Crystal & Symmetry & Theory & Density of states within about 0.2 eV of the Fermi level [states/eV per atom] \\
\hline
rock-salt scandium phosphide & Fm-3m & r²SCAN+rVV10 & 0.105 \\